LuScTi₄Co₆ [I4/mmm, No. 139] was studied in MS-PBEl (remark: doubtful: it includes the strain energy of another functional's geometry), where its ΔE_mix vs. P4/mmm ScTi₂Co₃ and P4/mmm LuTi₂Co₃ equals -58.98 meV/atom.